First-principles data

- Sr2BN2F [Pnma, orthorhombic]: PBEsol ΔSCF Stokes shift of Ce³⁺ 0.51 eV
- AlCa2F7 [C2/m, monoclinic]: PBEsol ΔSCF Stokes shift of Ce³⁺ 0.58 eV